Calculated properties

Q: What does HSE06 ΔSCF on r2SCAN geometries give for an O atom (neighbours Zn at 1.94 Å (which has 4 O), In at 2.01 Å (5 O), In at 2.10 Å (6 O), Zn at 2.19 Å (4 O); 2.2 Å from the defect) at an O vacancy (charge +2; the missing O was bonded to 2 In, 1 Ga and 1 Zn; nearest metals Zn at 2.1 Å, In at 2.4 Å, Ga at 2.5 Å, In at 2.7 Å and Zn at 3.3 Å) in amorphous In-Ga-Zn-O (In:Ga:Zn = 3:1:1) (remark: not checked against measurements; a learned potential made the glass; includes a lasting rearrangement of the glass; without the cell's charged background, about 0.2 eV higher per unit of positive charge)?
A: The oxygen 1s core-level binding energy minus its mean value in the film without defects is 0.33 eV.

Q: What does LAK ΔSCF on r2SCAN geometries give for an O atom (neighbours Zn at 1.90 Å (which has 3 O), Zn at 2.00 Å (4 O), In at 2.17 Å (5 O); 2.03 Å from the defect) at an O vacancy (charge +2; the missing O was bonded to 1 In and 3 Zn; nearest metals Zn at 2.2 Å, In at 2.2 Å, Zn at 2.4 Å, Zn at 2.5 Å and Zn at 3.3 Å) in glassy InGaZnO4 (remark: not checked against measurements; a learned potential made the glass; without the cell's charged background, about 0.2 eV higher per unit of positive charge)?
A: The oxygen 1s core-level binding energy minus its mean value in the film without defects is 0.28 eV.

Q: What does LAK ΔSCF on r2SCAN geometries give for an O atom (of a hydroxyl; neighbours Zn at 2.16 Å (which has 4 O), In at 2.31 Å (6 O), In at 2.34 Å (6 O); H at 0.980 Å; 0.98 Å from the defect) at interstitial H (charge -1; as a hydroxyl; nearest metals Zn at 2.5 Å, In at 2.6 Å, In at 2.6 Å, In at 3.0 Å and In at 3.3 Å) in amorphous In-Ga-Zn-O (In:Ga:Zn = 10:1:1) (remark: a learned potential made the glass; it may ionize in a larger cell; metals trap two of the electrons, and in HSE06 such forms are almost never as stable as charge +1; without the cell's charged background, about 0.2 eV higher per unit of positive charge)?
A: The oxygen 1s core-level binding energy minus its mean value in the film without defects is 1.48 eV.

Task: estimate the r2SCAN ΔSCF on HSE06 geometries result for an O atom (bonded to 1 Ga at 1.85 Å, 1 Zn at 2.04 Å and 1 In at 2.05 Å; 2.5 Å from the defect's centre; 2.7 Å into the amorphous InGa3Zn2O8 from the interface) at an O vacancy (charge +2; 4.1 Å into the amorphous InGa3Zn2O8 from the interface) in a stack of amorphous InGa3Zn2O8 with an amorphous HfO2 overlayer (remark: atoms' shifts narrowly missed their lab check; one small model of the interface; includes a wider rearrangement of the stack; atoms move off their sites).
Answer: O 1s binding energy shift with respect to the same atom without the defect 1.02 eV

Q: What does PBEsol ΔSCF on r2SCAN+rVV10 geometries give for an O atom (bonded to 3 Rh of the surface) of reacted O3 (split into O (on Rh) and O2 (on Rh)) on adsorbate-free Rh(111) (coverage = 1.01/nm2) (remark: not checked against measurements; other products may be lower)?
A: The O 1s core-electron binding energy shift (ΔCEBE) from O-bound O in O3 vapor, vacuum-referenced by adding the adsorbate-free surface's work function is -6.31 eV.

Q: What does PBEsol ΔSCF on HSE06 geometries give for an O atom (bonded to 2 Si at 1.63 to 1.64 Å with an angle of 155°; 2.6 Å from the defect's centre; 5.4 Å into the amorphous SiO2 from the interface at the Si face (0001) of 4H-SiC) at an O vacancy (charge 0; 4.6 Å into the amorphous SiO2 from the interface at the Si face (0001) of 4H-SiC) in a stack of nitrided SiO2 on the polar faces of 4H-SiC (remark: atoms' shifts narrowly missed their lab check; one small model of the interface)?
A: The O 1s binding energy shift with respect to the same atom without the defect is -0.28 eV, the initial-state component of the O 1s CLS vs. the same atom in the defect-free cell is -0.04 eV and the O 1s chemical shift due to final-state effects, relative to the same atom in the defect-free system is -0.24 eV.

Task: estimate the r2SCAN ΔSCF result for an O atom (bonded to 1 Hf at 2.01 Å and 2 W at 2.02 to 2.09 Å; 2.6 Å from the defect's centre; 1.6 Å into the monoclinic HfO2(010) from the electrode's outer plane) at interstitial N (1.7 Å into the monoclinic HfO2(010) from the electrode's outer plane) in a stack of sandwich of m-phase HfO2(010) between tungsten (110) slabs (oxygen content raised by 5.6 atoms per nm²) (remark: atoms' shifts narrowly missed their lab check; one small model of the interface; atoms move off their sites).
Answer: O 1s binding energy shift with respect to the same atom without the defect -0.59 eV

Q: What does RPBE ΔSCF on r2SCAN+rVV10 geometries give for an O atom (in OS; bonded to S, and to Si of the surface) of reacted SOCl2 (split into OS (on Ni and Si) and 2 × Cl (on Si)) on bare, unpassivated NiSi(010) (space group No. 62, Pnma setting, b shortest) (coverage = 0.89/nm2) (remark: not checked against measurements; the thin slab distorts; the surface is metastable, as it has a lower form; other products may be lower)?
A: The chemical shift of the oxygen 1s binding energy relative to oxygen bonded to sulfur in SOCl2 vapour, corrected by adding the work function of the adsorbate-free surface is -3.58 eV.

Task: estimate the PBEsol ΔSCF on HSE06 geometries result for an O atom (bonded to 1 Si at 1.63 Å and 1 Al at 1.73 Å with an angle of 161°; 3.3 Å from the defect's centre; 1.2 Å into the amorphous Al2O3 from the interface) at a Si dangling bond (backed by three Si) (charge -1; 0.2 Å into the Si from the interface) in a stack of Al2O3 on (001) silicon (remark: atoms' shifts narrowly missed their lab check; one small model of the interface).
Answer: O 1s CLS vs. mean BE inside defect-free a-Al2O3 -1.48 eV, ΔE_init(O 1s) relative to the mean binding energy inside defect-free a-Al2O3 -0.78 eV and O 1s binding energy shift arising from final-state effects, relative to the average line inside the amorphous Al2O3 in the absence of the defect -0.70 eV

Task: estimate the PBEsol ΔSCF on r2SCAN+rVV10 geometries result for an O atom (in C5H7O2; bonded to C, and to Hf of the surface; accepting an H bond from O) of reacted acetylacetone (enol) (split into C5H7O2 (on Hf) and H (on O)) on clean m-HfO2(001) (coverage = 0.95/nm2) (remark: not checked against measurements; the surface is metastable, as it has a lower form; other products may be lower).
Answer: O 1s binding energy shift relative to O bonded to C in gas-phase acetylacetone 0.76 eV

Task: estimate the r2SCAN ΔSCF result for an O atom (neighbours Ga at 1.85 Å (which has 4 O), Ga at 1.86 Å (4 O), In at 2.13 Å (5 O); 3.92 Å from the defect) at an O vacancy (charge 0; the missing O was bonded to 1 In and 3 Ga; nearest metals In at 1.8 Å, Ga at 2.0 Å, Ga at 2.3 Å, Ga at 2.3 Å and Zn at 3.5 Å) in amorphous In-Ga-Zn-O (In:Ga:Zn = 2:3:1) (remark: not checked against measurements; a learned potential made the glass).
Answer: oxygen 1s core-level binding energy minus its mean value in the film without defects 0.40 eV

Q: What does r2SCAN ΔSCF give for an O atom (neighbours Ga at 1.84 Å (which has 4 O), Zn at 2.04 Å (4 O), Zn at 2.06 Å (4 O), In at 2.20 Å (6 O); 3.68 Å from the defect) at an O vacancy (charge +2; the missing O was bonded to 2 In, 1 Ga and 1 Zn; nearest metals In at 2.0 Å, Zn at 2.2 Å, Ga at 2.3 Å, In at 2.7 Å and Zn at 3.3 Å) in amorphous In-Ga-Zn-O (In:Ga:Zn = 1:3:6) (remark: not checked against measurements; a learned potential made the glass; includes a lasting rearrangement of the glass; without the cell's charged background, about 0.2 eV higher per unit of positive charge)?
A: The oxygen 1s core-level binding energy minus its mean value in the film without defects is 0.28 eV.

Q: What does r2SCAN ΔSCF give for arsenic at the nitrogen position next to oxygen at the nitrogen position in GaN (gallium mononitride) (charge +1, atom: O with 4 Ga at 2.00 to 2.03 Å, part of the defect) (remark: such values missed their lab check)?
A: The O 1s core-level shift with respect to O_N in the +1 charge state is -0.09 eV, the O 1s initial-state CLS vs. O_N (q = +1) is -0.05 eV and the core-hole screening contribution to the O 1s binding-energy shift with respect to substitutional O_N with charge +1 is -0.04 eV.

Task: estimate the PBEsol ΔSCF on r2SCAN+rVV10 geometries result for an O atom (in C6H20HfN3O3Sn; bonded to H and Sn; accepting an H bond from O) of the adsorbed product of the step Sn-O-H* + Hf(NMe2)4 → Sn-O-Hf(NMe2)3* + HNMe2 (earlier: SnCl4 binds at O-H and loses Cl as HCl, then H2O replaces the grafted group's Cl with OH, releasing HCl (three times)) on α-cristobalite SiO2 (101) with silanol number αOH = 4.9 nm⁻² (single silanols) (coverage = 0.61/nm2) (remark: not checked against measurements; the product may have lower forms).
Answer: XPS chemical shift of O 1s vs. O bonded to 2 H in H2O(g) -2.24 eV

Q: What does LAK ΔSCF on r2SCAN geometries give for an added O atom (bonded to 5 Ti at 2.07 to 2.26 Å; in the electrode's outer plane) at O on N's site (in the electrode's outer plane) in a stack of amorphous HfO2 film with TiN(001) top and bottom electrodes and 5.2 × 10¹⁴ cm⁻² of extra oxygen (remark: atoms' shifts narrowly missed their lab check; one small model of the interface; the stack has a lower, rebuilt form; the shift's zero is unsure by a few tenths of an eV)?
A: The O 1s core-level shift relative to the mean binding energy 3 to 5.5 Å from the metal in defect-free amorphous HfO2 is 0.63 eV.

Q: What does LAK ΔSCF on r2SCAN geometries give for an O atom (neighbours Ga at 1.84 Å (which has 4 O), Zn at 2.00 Å (4 O), In at 2.25 Å (6 O)) in amorphous In-Ga-Zn-O (In:Ga:Zn = 3:1:2) (quenched, defect-free, sample ID 5) (remark: not checked against measurements; a learned potential made the glass)?
A: The oxygen 1s core-level binding energy minus its mean value in the film without defects is -0.01 eV.

Task: estimate the r2SCAN ΔSCF on HSE06 geometries result for an O atom (bonded to 1 Al at 1.86 Å and 2 Zr at 2.05 to 2.13 Å; 2.9 Å from the defect's centre; 1.6 Å into the amorphous ZrO2 from the interface) at an O vacancy (charge +1; spin moment 1 μB; 3.1 Å into the amorphous ZrO2 from the interface) in a stack of amorphous Al2O3 with an amorphous ZrO2 overlayer (remark: atoms' shifts narrowly missed their lab check; one small model of the interface; the mean of any spin-split line; includes a wider rearrangement of the stack).
Answer: O 1s CLS vs. mean BE inside defect-free a-ZrO2 0.96 eV

Task: estimate the LAK ΔSCF on r2SCAN geometries result for an O atom (neighbours Ga at 1.84 Å (which has 4 O), Ga at 1.88 Å (5 O), Ga at 2.07 Å (5 O)) in amorphous ternary oxide containing indium and gallium in a mole ratio of 1 to 5 (quenched, defect-free, sample ID 1) (remark: not checked against measurements; a learned potential made the glass).
Answer: oxygen 1s core-level binding energy minus its mean value in the film without defects -0.57 eV

Q: What does r2SCAN ΔSCF on HSE06 geometries give for the mean line of the regular O atoms inside the amorphous SiO2 in a stack of β-Ga2O3(-201) capped with amorphous SiO2 (remark: one small model of the interface; includes this model's interface dipole)?
A: The O 1s core-level shift relative to the mean binding energy inside the β-Ga2O3 is 1.46 eV.

Task: estimate the PBEsol ΔSCF on r2SCAN+rVV10 geometries result for an O atom (bonded to C, and to 2 Ru of the surface) of intact adsorbed MeCHO on bare Ru(0001) (coverage 0.99 per nm²) (remark: not checked against measurements; at best metastable, as a reacted form is lower).
Answer: core-level O 1s binding-energy shift (relative to O bonded to C in gaseous MeCHO, after adding the adsorbate-free surface's work function) -2.24 eV

Task: estimate the HSE06 ΔSCF on r2SCAN geometries result for tin at the indium position next to an indium vacancy in bixbyite diindium trioxide (Ia-3) (charge -2, on the In site with 6 O at 2.18 Å and the In site with 6 O at 2.13 to 2.23 Å, atom: O with 3 In at 2.04 to 2.12 Å, 2.5 Å from the defect) (remark: such values missed their lab check).
Answer: O 1s core-electron binding energy shift (ΔCEBE) relative to the pristine lattice -1.55 eV

Q: What does LAK ΔSCF on r2SCAN geometries give for an O atom (neighbours Ga at 1.86 Å (which has 4 O), Zn at 2.04 Å (5 O), In at 2.18 Å (6 O), In at 2.46 Å (6 O)) in amorphous In-Ga-Zn-O (In:Ga:Zn = 2:1:1) (quenched, defect-free, sample ID 7) (remark: not checked against measurements; a learned potential made the glass)?
A: The oxygen 1s core-level binding energy minus its mean value in the film without defects is -0.34 eV.

Q: What does r2SCAN ΔSCF give for arsenic at the zinc position in ZnO (zinc monoxide) (charge +3, atom: O with 1 As at 1.72 Å and 3 Zn at 2.21 to 2.24 Å, 1.7 Å from the defect) (remark: such values missed their lab check)?
A: The O 1s core-electron binding energy shift (ΔCEBE) relative to the pristine lattice is 3.07 eV, the initial-state term of ΔEB(O 1s) (defective minus perfect crystal) is 3.02 eV and the ΔEB(O 1s) due to final-state effects (vs. the pristine host) is 0.05 eV.

Task: estimate the LAK ΔSCF on r2SCAN geometries result for an O atom (neighbours In at 2.09 Å (which has 6 O), In at 2.11 Å (6 O), In at 2.19 Å (5 O); 3.45 Å from the defect) at an O vacancy (charge 0; the missing O was bonded to 4 In; nearest metals In at 2.1 Å, In at 2.2 Å, In at 2.6 Å, In at 2.7 Å and Zn at 3.3 Å) in amorphous ternary oxide containing indium and zinc in a mole ratio of 5 to 1 (remark: not checked against measurements; a learned potential made the glass; the structure isn't a minimum in HSE06).
Answer: oxygen 1s core-level binding energy minus its mean value in the film without defects -0.96 eV